r2SCAN with a full core hole run on amorphous multicomponent oxide with In, Ga and Zn cations in a mole ratio of 4:2:3, O atom (neighbours Zn at 1.90 Å (which has 4 O), Zn at 1.92 Å (4 O), Zn at 2.00 Å (4 O), Zn at 2.01 Å (5 O)), pristine, quenched model 1, 1 eV broadening, energies calibrated against the measured ZnO peak (remark: not checked against measurements; a learned potential made the glass) finished: X-ray absorption cross-section σ at O K-edge peak 1 of 3 = 1.14 Mb, O K-edge XAS peak cross-section (peak 2 of 3) = 1.08 Mb, O K-edge XANES intensity at the top of peak 3 of 3 (as a cross section) = 0.52 Mb
r2SCAN with half a core hole run on low-density amorphous structure of InGaZnO4 at 5.53 grams per cubic centimetre, O atom (neighbours Ga at 1.84 Å (which has 4 O), Zn at 1.89 Å (4 O), Zn at 1.96 Å (4 O)), pristine, quenched model 1, 1 eV broadening, energies calibrated against the measured ZnO peak (remark: not checked against measurements; a learned potential made the glass) finished: X-ray absorption cross-section σ at O K-edge peak 1 of 2 = 1.16 Mb, O K-edge XAS peak cross-section (peak 2 of 2) = 0.90 Mb
LAK with a full core hole on r2SCAN geometries run on In2O3 in the amorphous state, O atom (neighbours In at 2.08 Å (which has 5 O), In at 2.09 Å (6 O), In at 2.21 Å (5 O); 3.61 Å from the defect) at an O vacancy (charge 0; the missing O was bonded to 3 In; nearest metals In at 1.9 Å, In at 2.4 Å, In at 3.1 Å, In at 3.7 Å and In at 3.8 Å), broadening = 1 eV, energy calibrated to expt. ZnO peak (remark: not checked against measurements; a learned potential made the glass; the structure isn't a minimum in HSE06; it may ionize in a larger cell; includes a lasting rearrangement of the glass) finished: X-ray absorption cross-section σ at O K-edge peak 1 of 3 = 1.05 Mb, O K-edge XAS peak cross-section (peak 2 of 3) = 0.62 Mb, O K-edge XANES intensity at the top of peak 3 of 3 (as a cross section) = 0.60 Mb
r2SCAN with half a core hole run on amorphous indium gallium oxide with an atomic In:Ga ratio of 3:1, O atom (neighbours Ga at 1.85 Å (which has 4 O), In at 2.19 Å (5 O), In at 2.21 Å (6 O), In at 2.34 Å (5 O)), pristine, quenched model 3, 1 eV broadening, energies calibrated against the measured ZnO peak (remark: not checked against measurements; a learned potential made the glass) finished: X-ray absorption cross-section σ at O K-edge peak 1 of 4 = 0.97 Mb, O K-edge XAS peak cross-section (peak 2 of 4) = 0.91 Mb, O K-edge XANES intensity at the top of peak 3 of 4 (as a cross section) = 1.05 Mb, σ_abs at the 4th of 4 O K-edge maxima = 0.86 Mb
LAK with a full core hole on r2SCAN geometries run on amorphous multicomponent oxide with In, Ga and Zn cations in a mole ratio of 1:3:6, O atom (of a hydroxyl; neighbours Ga at 2.01 Å (which has 4 O), Zn at 2.07 Å (4 O), In at 2.27 Å (5 O); H at 1.013 Å; 1.01 Å from the defect) at interstitial H (charge +1; as a hydroxyl; nearest metals Ga at 2.4 Å, In at 2.6 Å, In at 2.6 Å, Zn at 2.7 Å and Zn at 2.9 Å), broadening = 1 eV, energy calibrated to expt. ZnO peak (remark: not checked against measurements; a learned potential made the glass) finished: X-ray absorption cross-section σ at O K-edge peak 1 of 2 = 0.97 Mb, O K-edge XAS peak cross-section (peak 2 of 2) = 1.53 Mb
r2SCAN with half a core hole run on amorphous In-Ga-Zn oxide (In:Ga:Zn = 3:1:1), O atom (neighbours Ga at 1.89 Å (which has 4 O), Zn at 1.97 Å (3 O), Zn at 2.09 Å (5 O), In at 2.16 Å (5 O); 2.58 Å from the defect) at an O vacancy (charge +2; the missing O was bonded to 2 In and 2 Zn; nearest metals In at 2.2 Å, In at 2.3 Å, Zn at 2.4 Å, Zn at 2.8 Å and Zn at 3.0 Å), 1 eV broadening, energy scale calibrated to ZnO's measured peak (remark: not checked against measurements; a learned potential made the glass) finished: X-ray absorption cross-section σ at O K-edge peak 1 of 2 = 1.22 Mb, O K-edge XAS peak cross-section (peak 2 of 2) = 1.06 Mb
r2SCAN with half a core hole run on amorphous In-Ga-Zn oxide (In:Ga:Zn = 5:1:3), O atom (neighbours Ga at 1.95 Å (which has 4 O), In at 2.10 Å (6 O), In at 2.12 Å (6 O); 3.27 Å from the defect) at an O vacancy (charge 0; the missing O was bonded to 1 Ga and 2 Zn; nearest metals Ga at 1.6 Å, Zn at 1.7 Å, Zn at 1.7 Å, Zn at 3.0 Å and Zn at 3.2 Å), 1 eV broadening, energy scale calibrated to ZnO's measured peak (remark: not checked against measurements; a learned potential made the glass) finished: X-ray absorption cross-section σ at O K-edge peak 1 of 3 = 0.98 Mb, O K-edge XAS peak cross-section (peak 2 of 3) = 1.08 Mb, O K-edge XANES intensity at the top of peak 3 of 3 (as a cross section) = 0.53 Mb
r2SCAN with half a core hole run on amorphous multicomponent oxide with In, Ga and Zn cations in a mole ratio of 1:3:2, O atom (of a hydroxyl; neighbours Ga at 1.99 Å (which has 5 O), Ga at 2.00 Å (4 O), In at 2.44 Å (6 O); H at 0.970 Å; 0.97 Å from the defect) at interstitial H (charge +1; as a hydroxyl; nearest metals Ga at 2.5 Å, Ga at 2.6 Å, In at 2.9 Å, In at 3.3 Å and Zn at 3.5 Å), broadening = 1 eV, energy calibrated to expt. ZnO peak (remark: not checked against measurements; a learned potential made the glass) finished: X-ray absorption cross-section σ at O K-edge peak 1 of 2 = 1.42 Mb, O K-edge XAS peak cross-section (peak 2 of 2) = 0.52 Mb
r2SCAN with half a core hole run on amorphous multicomponent oxide with In, Ga and Zn cations in a mole ratio of 5:1:6, O atom (neighbours Ga at 1.94 Å (which has 5 O), Zn at 1.99 Å (5 O), In at 2.07 Å (6 O), In at 2.20 Å (5 O)), quench 3, defect-free, rearranged to lower energy, 1 eV broadening, energies calibrated to expt. ZnO peak (remark: not checked against measurements; a learned potential made the glass) finished: X-ray absorption cross-section σ at O K-edge peak 1 of 2 = 0.88 Mb, O K-edge XAS peak cross-section (peak 2 of 2) = 0.97 Mb
LAK with a full core hole on r2SCAN geometries run on amorphous In-Ga-Zn oxide (In:Ga:Zn = 2:1:2), O atom (neighbours Ga at 1.90 Å (which has 4 O), Zn at 1.97 Å (4 O), Zn at 2.00 Å (4 O), Zn at 2.13 Å (5 O)), defect-free, quenched sample 3, 1 eV broadening, energy scale calibrated to ZnO's measured peak (remark: not checked against measurements; a learned potential made the glass) finished: X-ray absorption cross-section σ at O K-edge peak 1 of 3 = 1.31 Mb, O K-edge XAS peak cross-section (peak 2 of 3) = 0.88 Mb, O K-edge XANES intensity at the top of peak 3 of 3 (as a cross section) = 0.38 Mb
LAK with a full core hole on r2SCAN geometries run on amorphous multicomponent oxide with In, Ga and Zn cations in a mole ratio of 1:1:2, O atom (neighbours Zn at 1.90 Å (which has 5 O), In at 2.04 Å (5 O), In at 2.09 Å (6 O)), quench 1, defect-free, rearranged to lower energy, 1 eV broadening, energies calibrated to expt. ZnO peak (remark: not checked against measurements; a learned potential made the glass) finished: X-ray absorption cross-section σ at O K-edge peak 1 of 4 = 0.80 Mb, O K-edge XAS peak cross-section (peak 2 of 4) = 0.61 Mb, O K-edge XANES intensity at the top of peak 3 of 4 (as a cross section) = 0.47 Mb, σ_abs at the 4th of 4 O K-edge maxima = 0.43 Mb
r2SCAN with half a core hole run on amorphous Ga2O3, O atom (neighbours Ga at 1.85 Å (which has 4 O), Ga at 1.89 Å (4 O), Ga at 2.05 Å (5 O); 3.57 Å from the defect) at an O vacancy (charge 0; the missing O was bonded to 2 Ga; nearest metals Ga at 1.3 Å, Ga at 1.6 Å, Ga at 3.0 Å, Ga at 3.5 Å and Ga at 3.7 Å), 1 eV broadening, energy scale calibrated to ZnO's measured peak (remark: not checked against measurements; a learned potential made the glass; includes a lasting rearrangement of the glass) finished: X-ray absorption cross-section σ at O K-edge peak 1 of 5 = 1.05 Mb, O K-edge XAS peak cross-section (peak 2 of 5) = 0.97 Mb, O K-edge XANES intensity at the top of peak 3 of 5 (as a cross section) = 1.05 Mb, σ_abs at the 4th of 5 O K-edge maxima = 1.05 Mb, σ_abs at the 5th of 5 O K-edge maxima = 0.39 Mb
r2SCAN with a full core hole run on amorphous multicomponent oxide with In, Ga and Zn cations in a mole ratio of 10:1:1, O atom (neighbours In at 2.15 Å (which has 3 O), In at 2.17 Å (5 O), In at 2.19 Å (5 O), In at 2.37 Å (6 O); 2.45 Å from the defect) at an O vacancy (charge 0; the missing O was bonded to 3 In; nearest metals In at 1.5 Å, In at 1.9 Å, In at 2.6 Å, In at 3.0 Å and In at 3.5 Å), broadening = 1 eV, energy calibrated to expt. ZnO peak (remark: not checked against measurements; a learned potential made the glass) finished: X-ray absorption cross-section σ at O K-edge peak 1 of 3 = 1.05 Mb, O K-edge XAS peak cross-section (peak 2 of 3) = 0.65 Mb, O K-edge XANES intensity at the top of peak 3 of 3 (as a cross section) = 0.39 Mb
LAK with a full core hole on r2SCAN geometries run on amorphous multicomponent oxide with In, Ga and Zn cations in a mole ratio of 1:2:1, O atom (neighbours Ga at 1.89 Å (which has 5 O), In at 2.10 Å (5 O), In at 2.18 Å (6 O)), pristine, quenched model 2, 1 eV broadening, energies calibrated against the measured ZnO peak (remark: not checked against measurements; a learned potential made the glass) finished: X-ray absorption cross-section σ at O K-edge peak 1 of 3 = 1.16 Mb, O K-edge XAS peak cross-section (peak 2 of 3) = 0.70 Mb, O K-edge XANES intensity at the top of peak 3 of 3 (as a cross section) = 0.57 Mb
r2SCAN with a full core hole run on amorphous indium gallium oxide with an atomic In:Ga ratio of 1:1, O atom (neighbours Ga at 1.82 Å (which has 4 O), In at 2.04 Å (4 O), In at 2.16 Å (5 O)), quench 2, defect-free, rearranged to lower energy, 1 eV broadening, energies calibrated to expt. ZnO peak (remark: not checked against measurements; a learned potential made the glass) finished: X-ray absorption cross-section σ at O K-edge peak 1 of 3 = 1.02 Mb, O K-edge XAS peak cross-section (peak 2 of 3) = 0.88 Mb, O K-edge XANES intensity at the top of peak 3 of 3 (as a cross section) = 0.39 Mb
r2SCAN with a full core hole run on amorphous multicomponent oxide with In, Ga and Zn cations in a mole ratio of 2:2:1, O atom (of a hydroxyl; neighbours In at 2.17 Å (which has 6 O), In at 2.24 Å (6 O), In at 2.28 Å (6 O); H at 0.988 Å; 0.99 Å from the defect) at interstitial H (charge +1; as a hydroxyl; nearest metals In at 2.3 Å, Ga at 2.6 Å, In at 2.6 Å, In at 2.7 Å and Ga at 2.9 Å), broadening = 1 eV, energy calibrated to expt. ZnO peak (remark: not checked against measurements; a learned potential made the glass) finished: X-ray absorption cross-section σ at O K-edge peak 1 of 2 = 0.96 Mb, O K-edge XAS peak cross-section (peak 2 of 2) = 1.40 Mb
r2SCAN with a full core hole run on amorphous indium zinc oxide with an atomic In:Zn ratio of 1:1, O atom (neighbours Zn at 1.89 Å (which has 4 O), Zn at 1.98 Å (4 O), In at 2.04 Å (6 O), In at 2.15 Å (6 O)), pristine, quenched model 4, 1 eV broadening, energies calibrated against the measured ZnO peak (remark: not checked against measurements; a learned potential made the glass) finished: X-ray absorption cross-section σ at O K-edge peak 1 of 2 = 0.95 Mb, O K-edge XAS peak cross-section (peak 2 of 2) = 1.08 Mb
r2SCAN with half a core hole run on amorphous multicomponent oxide with In, Ga and Zn cations in a mole ratio of 2:1:1, O atom (neighbours Ga at 1.81 Å (which has 4 O), Zn at 1.93 Å (4 O), Zn at 1.98 Å (4 O)), pristine, quenched model 3, 1 eV broadening, energies calibrated against the measured ZnO peak (remark: not checked against measurements; a learned potential made the glass) finished: X-ray absorption cross-section σ at O K-edge peak 1 of 4 = 1.16 Mb, O K-edge XAS peak cross-section (peak 2 of 4) = 0.99 Mb, O K-edge XANES intensity at the top of peak 3 of 4 (as a cross section) = 0.80 Mb, σ_abs at the 4th of 4 O K-edge maxima = 0.43 Mb